First-principles data

1. gallium nitride (GaN), gold atom occupying a gallium lattice site (Au_Ga), charge 0, spin 1, about Cs symmetry, nucleus: Ga with 4 N at 1.93 to 1.95 Å, 3.34 Å from the atom with the most spin: PBEsol on HSE06 geometries (remark: the ground state is unsure; the isotropic part lacks core polarization) isotropic ⁶⁹Ga hyperfine coupling a -15.3 MHz, axial ⁶⁹Ga hyperfine coupling b (A∥ = a + 2b) 1.17 MHz